At the r2SCAN+rVV10 level, Tl₃Ca₂USe₆ in C2/m shows an E_f of -1.38 eV per atom.